formula & symmetry & theory & calculated VBM–CBM gap [eV] & experiment \\
\hline
GeS$_2$ & No. 166 & HSE06 & 1.40 & GeS2 (phase not stated): band gap 3.4 eV \\